Calculated properties

Cs2TiF4Cl2 (space group C2/m), (010) surface, 13.7 Å film by DFT-LDA (remark: doubtful: it includes the strain energy of another functional's geometry) → surface energy 0.19 J/m2
MgYCu₄ (space group F4̄3m, #216), neutral Y antisite on the Mg site (Y_{Mg}), 24 atoms per supercell by r²SCAN+SOC → density of states within about 0.4 eV of the Fermi level 0.508 states/eV per atom